(-111) face of monoclinic-phase HfO2 hydroxylated to 2.3 terminal and 2.3 bridging OH nm⁻² with 2.3 coadsorbed H2O nm⁻², surface Hf atom (bonded to 7 O; 2.0 Å below the adsorbate-free surface's top heavy atom) beside reacted HCl (split into Cl (on Hf) and H (on O)), areal coverage of 0.76 per square nanometer
functional: r2SCAN+rVV10
remark: other products may be lower
shortest Hf–O bond length: 2.04 angstrom
maximum Hf–O bond length: 2.28 angstrom